Calculated properties

r2SCAN+rVV10 predicts that ZrO$_2$ (polar orthorhombic, Pca2_1) with Si on 6.25% of cation sites, dopants filling adjacent cation planes in turn, the planes perpendicular to the orthorhombic c axis of the polar phase (Zr$_{30}$Si$_2$O$_{64}$ supercell, zero stress) (remark: not checked against measurements) has a bulk modulus (Voigt–Reuss–Hill average) of 185 GPa and a Hill average of the shear modulus, μ$_H$ of 86 GPa. r2SCAN gives an O atom (bonded to 3 In and 1 Ga; 2.63 Å from the defect) at an O vacancy holding one H (charge -1; as H on metal; the missing O was bonded to 3 In; nearest metals In at 2.0 Å, In at 2.2 Å, In at 2.3 Å, Ga at 3.2 Å and Zn at 3.6 Å) in low-density amorphous InGaZnO$_4$ (4.75 g/cm³) (remark: not checked against measurements; a learned potential made the glass; it may ionize in a larger cell; metals trap two of the electrons, and in HSE06 such forms are almost never as stable as charge +1; without the cell's charged background, about 0.2 eV higher per unit of positive charge; with the core hole its sign may differ) an initial-state O 1s core-level binding energy shift relative to the O average in the defect-free film of 0.01 eV and an initial-state O 1s core-level binding energy shift relative to the same atom in the defect-free structure of 0.26 eV. transition-state theory on optB88-vdW//r2SCAN+rVV10 gives the reaction HfCp(OMe)3 → C8H13HfO3* + H* (by C-H scission; HfCp(OMe)3 = (cyclopentadienyl)trimethoxohafnium) at a full inhibitor layer of butanethiol (bound by BuSH → C4H9* + S* + ½ H2; 2.7 per nm²) on clean (110) facet of W (surface cell area 1.48 nm², p = 10 Pa) (remark: not checked against measurements; with estimated vibrations) an Arrhenius activation energy for reaction from the adsorbed state (250 °C) of 0.87 eV, a log10 of the rate constant from the adsorbed state in s⁻¹ at 250 °C of -1.4, a log10(k_−1/s⁻¹) for the reverse step at 250 °C of 2.5 and a log10 of the reactive sticking coefficient at 250 °C of -10.6. transition-state theory on r2SCAN+rVV10 predicts that tricarbonyl(trimethylenemethane)ruthenium adsorbed on a full inhibitor layer of 1,2,4-triazole (bound by triazole + OH* → C2H2N3* + H2O; 3.4 per nm²), less one molecule per cell, on OH-terminated amorphous SiO$_2$ (4.1 OH nm⁻²) (lateral cell area: 1.45 nm²) (remark: not checked against measurements; one patch of a glass that a learned potential made; the slab has a lower form; with estimated vibrations) has an Arrhenius activation energy of molecular desorption at 250 °C of 0.55 eV, a log10(ν$_{des}$ / s⁻¹) for desorption of the intact molecule at 250 °C of 17.6, a log10(k$_{des}$/s⁻¹) for molecular desorption at 150 °C of 11.0, a log10(k$_{des}$/s⁻¹) for molecular desorption at 250 °C of 12.2 and a log10(k$_{des}$/s⁻¹) for molecular desorption at 350 °C of 13.1. PBEsol predicts that Al at the Σ7 (321)[-111] symmetric tilt grain boundary in fcc Rh (one solute atom per 0.81 nm²) (remark: only its sign in r2SCAN was checked against measurements) has an effect of solute on work of separation, per solute atom, Rice-Wang (positive = cohesion-enhancing, negative = embrittling), ground-state solute site on either fracture surface of -0.41 eV. rev-vdW-DF2//r2SCAN+rVV10 gives the reaction SiH2Cl2(g) → SiH2Cl* + Cl* (dissociative adsorption) at the two atoms of the upper terrace's last dimer (bare Si and bare Si) on otherwise hydrogen-covered silicon (001)-(2×1) surface with SB steps in the rebonded configuration (4.73 nm² slab cell) (remark: r2SCAN+rVV10 missed its lab check on barriers) an activation energy with respect to the adsorbed reactant of 0.10 eV, a transition-state energy relative to the separated reactants of -0.22 eV, a reverse reaction barrier of 1.93 eV and an overall activation energy, largest rise from any state to a later one of 0.10 eV. r2SCAN predicts that Rh on Hf's site in monoclinic HfO2 (P21/c) (net spin 1 μB at charge -2 and 0 μB at charge -3, in a metastable form at charge -2) (remark: the host also self-traps holes; from an extrapolated curve; such barriers missed their lab check, and real ones can be far lower) has a classical thermal barrier for hole capture from the 1D configuration-coordinate model, starting charge state -3 of 1.91 eV. r2SCAN+rVV10 gives a coherent, periodic (110) multilayer of perovskite-phase SrTiO$_3$ and BaZrO$_3$ (2/2 stacking of cation planes, fully relaxed cell, P2 symmetry, pseudocubic setting a ≤ b) (remark: not checked against measurements; the cell is polar, so this may be a frozen ferroelectric's response; its symmetry isn't settled; omits the quantum motion that keeps real SrTiO3 non-polar) an ionic polarization calculated from formal charges of 18.1 μC/cm². r2SCAN+rVV10 gives the etch step (*N)2(*NH)SiF + HF(g) → (*N)2SiF2···*NH2 (HF adding across the Si-N back bond (to *NH); biaxially strained by +4%) on β-Si$_3$N$_4$(0001) with a mixed termination of 6.0 NH$_2$ nm⁻² and 6.0 NH nm⁻² (periodic slab with a lateral area of 1.62 nm²) a highest occupied level of the slab relative to the vacuum level before reaction of -4.52 eV, an E$_{LUMO}$ − E$_{vac}$ of the slab before reaction of -0.54 eV and a change in surface-normal dipole per cell at the TS vs. the pre-reaction surface (outward positive) of -0.29 e Å. HSE06 gives the point defect Be$_\text{Al}$ in ScAl$_7$N$_8$ (Cm) (ordered alloy, Wyckoff position 2a, coordinated by 4 N at an average distance of 1.91 Å) (remark: not checked against measurements) a no-phonon line energy for electron trapping by the defect in charge state 0 of 4.01 eV, a reorganisation energy λ for electron capture by a centre of charge 0 of 0.83 eV, a mean phonon energy E$_{ph}$ for capture of an electron by the 0 charge state of 71 meV, a lower bound on the HR factor for electron capture at charge 0 of 11.6, a classical NMP barrier (e⁻ capture, initial charge state 0) of 3.06 eV and a photoluminescence peak energy for radiative recombination of a conduction-band electron with the defect in charge state 0 of 3.18 eV. PBE0-D3(BJ)//ωB97X-D3(BJ) gives the gas-phase dissociative ionization e⁻ + CoOBr2 → CoOBr⁺ (rearranged) + Br + 2 e⁻ (remark: not checked against measurements) a thermochemical threshold E$_{th}$(0 K) of 11.46 eV. r2SCAN+rVV10 gives a surface Si atom (bonded to H, Si and 4 Ti; level with the adsorbate-free surface's top heavy atom) beside reacted AsH3 (split into AsH2 (on Si and Ti) and H (on Si and Ti)) on pristine C54 TiSi$_2$(001) (surface concentration Γ = 0.64 nm⁻²) (remark: the thin slab distorts; the surface is metastable, as it has a lower form; other products may be lower) an internuclear distance of the silicon-hydrogen bond of 1.62 Å, a length of the Si–Si bond of 2.53 Å, a shortest Si–Ti bond length of 2.58 Å and a longest Si-Ti bond distance of 3.01 Å. r2SCAN+rVV10 predicts that a free-standing wurtzite (P6_3mc) ZnO(10$\bar{1}$0) slab with 6 cation layers (2×1 supercell, 1 × (O adsorbed as peroxide) per 34 Å² cell on each surface) (remark: the same calculation in HSE06 missed its lab check; the k-mesh can miss a band edge) has an ionisation energy I from bulk E$_v$ (mean of top and bottom faces) of 7.21 eV. rev-vdW-DF2 predicts that the band of the N-N stretch of NH2 bonded to N and Ru (mixed with the skeletal bend at Ru bonded to N and 9 Ru; one mode per cell) at the reacting site after the step N2H4 → NHNH2* + H* (N2H4 dissociates at a bond to H) on uncovered (0001) face of ruthenium (lateral cell size 1.0 nm²) (remark: such values missed their lab check in r2SCAN+rVV10; the product may have lower forms) has a harmonic vibrational frequency of 885 cm⁻¹. DD-PBE0 on HSE06 geometries gives a nearest-neighbor V$_\text{Si}$–V$_\text{C}$ pair in 4H-SiC (4H polytype, charge -3, spin 1/2, on the hexagonal site of C and the quasi-cubic site of Si, about Cs symmetry, nucleus: Si with 3 C at 1.90 to 1.95 Å, 3.06 Å from the atom with the most spin, mean of 2 alike) (remark: the isotropic part lacks core polarization) a ²⁹Si isotropic hf coupling (A$_{xx}$ + A$_{yy}$ + A$_{zz}$)/3 of -60.5 MHz and a b(²⁹Si) (A∥ = a + 2b) of -9.49 MHz. rev-vdW-DF2 predicts that an ordered monolayer of the thiol C4H10S (R-SH → RS* + ½ H2, R = butyl) on clean Mo(110) single-crystal surface (4.09 molecules/nm², 2 per cell) (remark: not checked against measurements) has a per-molecule reaction energy ΔE$_r$ (from the uncoated surface and gaseous reactant, ΔE$_r$ < 0 favorable) of -2.75 eV, a grafting energy per unit area from the vapour onto the ungrafted surface (negative = favourable) of -11.2 eV/nm² and a WF of the uncoated surface of 4.84 eV. rev-vdW-DF2 gives the reaction Ir(C2H5)(CO)3* → Ir(C2H4)(CO)3* + H* on Al/Ir-terminated IrAl(110) (remark: this method missed its lab check) an energy barrier for the surface reaction from the adsorbed initial state of 0.84 eV. B2GP-PLYP-D3(BJ)//ωB97X-D3(BJ) predicts that the gas-phase dissociative ionization e⁻ + ZrF3(NMe2) → ZrF2(NMe2)⁺ + F + 2 e⁻ (remark: not checked against measurements) has a thermochemical threshold E$_{th}$(0 K) of 13.30 eV. rev-vdW-DF2//r2SCAN+rVV10 gives the reaction N-H* + SiH3Me → N-SiH2Me* + H2 (SiH3Me = methylsilane) on amorphous Si$_2$N$_2$O functionalized with NH$_2$ at 1.7/nm², OH at 3.4/nm² and NH at 3.4/nm² (lateral cell area: 1.18 nm²) (remark: not checked against measurements; its edge-sharing tetrahedra may be unusually reactive; one patch of a glass that a learned potential made; the slab has a lower form) a ΔE$_{rxn}$ (separated reactants → adsorbed products) of -0.54 eV, a ΔE, separated reactants → separated products of -0.52 eV and a desorption energy of the gaseous by-product of 0.02 eV. LDA predicts that Mg/Si co-substituted wurtzite AlN with cation-site fractions of 8.33% Mg and 8.33% Si (zero pressure, one Al$_{40}$Mg$_4$Si$_4$N$_{48}$ SQS) (remark: the same calculation in r2SCAN+rVV10 missed its lab check) has an electromechanical coupling factor kt² of 8.2 %. RPBE//r2SCAN+rVV10 predicts that the reaction N-H* + ZnEt2 → N-ZnEt* + C2H6 (first ligand exchange) on AlN(10-10), with one NH2 on each top Al and one H on each top N (0.93 nm² cell) (remark: not checked against measurements) has an adsorption energy before reaction, E(adsorbed) − E(separated) of 0.54 eV, an energy of reaction between isolated reactants and isolated products of -0.61 eV, an energy of the separated products relative to the separated reactants, at the best site found of -0.73 eV, a reaction energy excluding product desorption (separated reactants to adsorbed products) of -0.33 eV and a desorption energy of the gaseous product of -0.28 eV. r2SCAN+rVV10 on r2SCAN geometries predicts that (111) cleavage of NiSi$_2$ (Fm$\bar{3}$m) (C1 (fluorite) structure, split across an interplanar gap of 1.55 Å, exposing silicon on each side) (remark: not checked against measurements) has a relaxed W$_{sep}$ (1×1 cell, total for the two surfaces) of 2.76 J m⁻², a sum of the unrelaxed surface energies of the two cleavage faces (γ$_1$ + γ$_2$) of 2.90 J m⁻² and a σ$_{max}$ of the rigid traction–separation curve (estimated at the r²SCAN peak position) of 25.6 GPa. B2GP-PLYP-D3(BJ)//ωB97X-D3(BJ) gives C$_2$HF$_3$⁺ formation from gas-phase CHF$_2$CHF (e⁻ + CHF$_2$CHF → C$_2$HF$_3$⁺ + H + 2e⁻) (parent molecule: 1,2,2-trifluoroethyl radical) (remark: not checked against measurements) a thermochemical threshold E$_{th}$(0 K) of 11.75 eV. r2SCAN gives the point defect Ni$_\text{i}$ in Nb$_2$N (P$\bar{3}$1m) a q$_{Bader}$(Ni) of -1.00 e, a local magnetic moment on Ni of 0.0 μB, a defect relaxation volume of 10.1 Å^3, a d$_{min}$(Ni-Nb) of 2.33 Å and a d$_{min}$(Ni-N) of 2.58 Å. r2SCAN predicts that an O vacancy (charge +1; the missing O was bonded to 1 In and 2 Zn; nearest metals Zn at 1.9 Å, Zn at 1.9 Å, In at 2.3 Å, Zn at 2.8 Å and Zn at 3.1 Å) in amorphous phase of In-Ga-Zn-O with 5:1:6 cation stoichiometry (remark: not checked against measurements; a learned potential made the glass; it may ionize in a larger cell; this form is never the stable one in HSE06) has a standard deviation of the full EPR spectrum due to In, Ga and H hyperfine splittings of 30.9 mT, an overall ESR hyperfine broadening from In, Ga and H nuclei (standard deviation σ, single dominant nucleus excluded) of 22.3 mT and an unpaired-spin participation ratio relative to the cell size (about 160 atoms) of 0.093. r2SCAN + harmonic transition-state theory on rescaled RPBE geometries and vibrations predicts that N interstitial migration in Fe (Im$\bar{3}$m) (FM, p(N$_2$) = 1 bar, dilute-solution approximation, compound formation neglected) (remark: the same calculation in RPBE missed its lab check on diffusivities; this functional tends to overestimate metals' moments) has a log₁₀[Φ/(atoms m⁻¹ s⁻¹)] at 800 °C of 15.1. r2SCAN gives an O atom (bonded to 3 Ga and 1 Zn at 1.84 to 2.27 Å) in amorphous phase of In-Ga-Zn-O with 1:2:1 cation stoichiometry (quenched, defect-free, sample ID 3) (remark: such values missed their lab check; a learned potential made the glass) a NQCC C_Q for ¹⁷O of 4.15 MHz and an EFG asymmetry parameter η of 0.38. r2SCAN+rVV10 gives TiN(100) + 1.4 Br/nm² (adsorbed on the bare surface) (lateral cell area of 0.71 nm²) a Q$_{Bader}$ (mean, before modification) of surface Ti that ends up bonded to 1 added Br of 1.84 e, a Q$_{Bader}$ (mean, after modification) of surface Ti bonded to 1 added Br of 1.93 e, a mean d(Ti–N) of intact back bonds, pre-modification, surface Ti receiving 1 added Br of 2.092 Å and a mean bond distance from surface Ti carrying 1 added Br to its back-bonded N neighbours, intact bonds, after modification of 2.139 Å. r2SCAN gives the point defect Al$_\text{C}$ in cubic diamond (C) (net charge -1 e) (remark: such values missed their lab check) a C 1s binding-energy shift from the defect-free crystal in the initial-state approximation (average of 4 atoms 1.8 Å from the defect center) of -3.22 eV and a C 1s binding-energy shift from the defect-free crystal in the initial-state approximation (average of 11 atoms 2.6 Å from the defect center) of -0.83 eV. LAK + defect scattering theory gives the point defect F$_\text{Si}$ in RuSi (Pm$\bar{3}$m) (remark: not checked against measurements; may not be converged with the cell's size) a residual resistivity increase per at.% of defects, dilute limit of 15.5 μΩ cm per at.%. r2SCAN-D4//PBE0-D3(BJ) predicts that the gas-phase reaction [ZrMe4]2 → 2 ZrMe4 (remark: not checked against measurements) has an enthalpy of dissociation at 298 K of 36.8 kJ mol⁻¹. CCSD(T)//ωB97X-D3(BJ) predicts that the gas-phase dissociative ionization e⁻ + CF3CO → CF2CO + F⁺ + 2 e⁻ (parent molecule: trifluoroacetyl radical) (remark: not checked against measurements) has a thermochemical threshold E$_{th}$(0 K) of 21.18 eV.